| crystal | symmetry | method | result |
|---|---|---|---|
| CuSc5Te8 | F-43m, #216 | r2SCAN+rVV10 | formation energy per atom -1.22 eV atom⁻¹ |
| BaCaZn2 | Pmc21 | r²SCAN | distance between nearest zinc atoms 2.53 Å; distance between the nearest calcium and zinc atoms 3.08 Å; distance between the nearest barium and zinc atoms 3.49 Å |